Calculated properties

- Mg2Mn2Ta2O9 in P-3c1, at 300 K: r2SCAN+U lattice thermal conductivity κ_L 5.5 W m⁻¹ K⁻¹, phonon thermal conductivity of the isotopically pure crystal 5.5 W m⁻¹ K⁻¹, phonon thermal conductivity κ_ph in grains of size 100 nm 3.5 W m⁻¹ K⁻¹, lattice thermal diffusivity α_L 1.9 mm²/s, volumetric specific heat at constant volume 2.82 MJ/(m³ K), anharmonic linewidth/frequency (heat-capacity-weighted, %) 2.3
- Li₄Sr₃Si₂N₆ in C2/m, monoclinic, at T = 600 K: r2SCAN a-axis lattice thermal conductivity 1.8 W m⁻¹ K⁻¹, lattice thermal conductivity along the b axis 1.7 W m⁻¹ K⁻¹, κ_L along c 2.0 W m⁻¹ K⁻¹